Computed values

bare Mo(110) surface, ordered monolayer of the thiol C18H38S (R-SH → RS* + ½ H2, R = octadecyl), areal density 4.77 nm⁻², 1-molecule supercell / BEEF-vdW on rev-vdW-DF2 geometries (remark: not checked against measurements) / reaction energy per molecule (from the uncoated surface and the gas, negative if favourable) -3.30 eV / work function of the uncoated surface 4.79 eV
bare Co(0001) surface, ordered monolayer of the phosphonic acid C4H11O3P (R-PO(OH)2 → RPO3H* + ½ H2, R = butyl), areal density 4.76 nm⁻², 1-molecule supercell / optB88-vdW on rev-vdW-DF2 geometries (remark: not checked against measurements) / reaction energy per molecule (from the uncoated surface and the gas, negative if favourable) -2.24 eV